{"compound": "rutile GeO2", "space_group": "P42/mnm, No. 136", "system": "Ru incorporated on the Ge sublattice, charge +1, spin 3/2, about D2h symmetry", "method": "PBEsol on HSE06 geometries", "remark": "not a gapped ground state in this method", "total net spin on germanium atoms [electrons]": 0.05, "total net spin on oxygen atoms [electrons]": 1.14, "total net spin on ruthenium atoms [electrons]": 1.81}